DFT results

Formula  Case  Theory  Remark  D(0 K) [eV]
gas-phase reaction HfCl(NH$_{2}$)$_{3}$⁻ → Hf(NH$_{2}$)$_{3}$ + Cl⁻  -  ωB97M-V//ωB97X-D3(BJ)  not checked against measurements; the ion is at best metastable; a dipole-bound anion wouldn't show in this basis  1.60
the gas-phase dissociation SbH(NHMe)2⁻ → SbH(NHMe) + NHMe⁻  -  ωB97M-V//ωB97X-D3(BJ)  not checked against measurements; the ion is at best metastable  1.76
gas-phase dissociation BCl2(NMe2)⁻ → BCl(NMe2)⁻ + Cl  -  ωB97M-V//ωB97X-D3(BJ)  not checked against measurements; the ion is at best metastable; a dipole-bound anion wouldn't show in this basis  3.91
gas-phase dissociation SnMeF3⁻ → SnMeF2⁻ + F  -  ωB97M-V//ωB97X-D3(BJ)  not checked against measurements  3.34
gas-phase dissociation MoCpCl⁻ → MoCl⁻ + Cp  -  ωB97M-V//ωB97X-D3(BJ)  not checked against measurements; a ground state's spin is unsure  3.63
B(SH)⁻(g) → B⁻(g) + SH(g)  -  ωB97M-V//ωB97X-D3(BJ)  not checked against measurements  4.23
the gas-phase dissociation GeF4(OH2)⁻ (in loosely held pieces) → GeF4⁻ + H2O  -  ωB97M-V//ωB97X-D3(BJ)  not checked against measurements  0.48
gas-phase dissociation SiMe2(NH2)⁺ → SiMe2⁺ + NH2  -  ωB97M-V//ωB97X-D3(BJ)  not checked against measurements  5.53
gas-phase dissociation PtMe3⁻ → PtMe2⁻ + CH3  -  ωB97M-V//ωB97X-D3(BJ)  not checked against measurements  2.35
the gas-phase dissociation Si(allyl)Cl3⁺ → Si(allyl)Cl2⁺ + Cl  -  ωB97M-V//ωB97X-D3(BJ)  not checked against measurements  2.54
gas-phase dissociation Ir(NMe2)3⁺ → Ir(NMe2)2⁺ + NMe2  -  ωB97M-V//ωB97X-D3(BJ)  not checked against measurements; a ground state's spin is unsure  3.30
SiH⁻ formation by gas-phase elimination of atomic I from SiHI⁻  -  ωB97M-V//ωB97X-D3(BJ)  not checked against measurements  3.26
the gas-phase dissociation CF3SF5⁺ (in loosely held pieces) → SF5 + CF3⁺  parent molecule: trifluoromethylsulfur pentafluoride  ωB97M-V//ωB97X-D3(BJ)  not checked against measurements  1.45
TiFCl⁺ → TiCl⁺ + F (gas phase)  -  ωB97M-V//ωB97X-D3(BJ)  not checked against measurements  5.32
gas-phase reaction TeOCl$_{2}$⁻ → TeOCl + Cl⁻  -  ωB97M-V//ωB97X-D3(BJ)  not checked against measurements  1.76
gas-phase dissociation MoO(OMe)⁺ → MoO + OCH3⁺ (rearranged)  -  ωB97M-V//ωB97X-D3(BJ)  not checked against measurements  4.02
gas-phase dissociation of the loosely bound SbCl$_{3}$(PH$_{3}$)⁻ complex into SbCl$_{2}$(PH$_{3}$)⁻ and Cl  -  ωB97M-V//ωB97X-D3(BJ)  not checked against measurements  3.31
gas-phase reaction SiFCl$_{2}$⁻ → SiFCl + Cl⁻  -  ωB97M-V//ωB97X-D3(BJ)  not checked against measurements  1.94
gas-phase dissociation RhCp(PMe3)⁺ → RhCp⁺ + PMe3  -  ωB97M-V//ωB97X-D3(BJ)  not checked against measurements  2.72
gas-phase fragmentation [In(SH)]⁺ → In⁺ + SH  -  ωB97M-V//ωB97X-D3(BJ)  not checked against measurements  0.43
gas-phase dissociation ZnMe(OMe)⁺ → Zn(OMe)⁺ + CH3  -  ωB97M-V//ωB97X-D3(BJ)  not checked against measurements  2.61
gas-phase dissociation SiH2(nBu)⁺ → SiH2⁺ + nBu  -  ωB97M-V//ωB97X-D3(BJ)  not checked against measurements  5.03
gas-phase dissociation YCl2(OiPr)⁺ → YCl2⁺ + OiPr  -  ωB97M-V//ωB97X-D3(BJ)  not checked against measurements  2.29
gas-phase reaction LaOBr⁻ → LaBr + O⁻  -  ωB97M-V//ωB97X-D3(BJ)  not checked against measurements; a ground state's spin is unsure; spin-contaminated  7.14